Computed values

Formula & Space group & Method & Mean interband ε2 from 800 to 2500 nm \\
\hline
ZrPdSi & P21/m & r2SCAN & 23 \\
CaTiIr$_2$Si & I$\bar{4}$m2 & r2SCAN & 24 \\
CaLaPdGe$_2$ & C2/m & r2SCAN & 20 \\
Sc$_4$AsTe$_3$ & Cmmm & r2SCAN & 14 \\
TiMnB & P$\bar{6}$2m & r2SCAN & 32 \\
HfNbSnB & P$\bar{3}$m1 & r2SCAN & 29 \\
Sc$_5$Si$_2$Sb$_2$ & Cmce & r2SCAN & 20 \\
Mg$_2$TaIr$_3$ & Cmmm & r2SCAN & 36 \\
SrMnCoP$_2$ & I$\bar{4}$m2 & r2SCAN & 15 \\
ScNb$_3$Sn$_2$C$_2$ & P3m1 & r2SCAN & 36 \\
BaAu2Bi4 & P42/mnm & r2SCAN+rVV10 & 31 \\
TiIrSn & Pnma & r2SCAN & 25 \\